{"formula": "strontium sulfite (010)", "sg": "P21/m, No. 11", "case": "10.5 Å slab", "xc": "DFT (r2SCAN)", "conduction band minimum below the vacuum level [eV]": 1.50}
{"formula": "AlB2N3 (100)", "sg": "Imm2, No. 44", "case": "5.5 Å slab", "xc": "HSEsol", "VBM depth below vacuum [eV]": 6.71}
{"formula": "Zn3BN3", "sg": "P4/mmm, No. 123", "xc": "MACE-MPA-0 (machine-learned potential)", "atomic volume [Å3/atom]": 10.9}
{"formula": "ordered Zr0.25Hf0.75O2", "sg": "Pmm2, No. 25", "xc": "DFT (LDA)", "atomic volume [Å3/atom]": 20.2}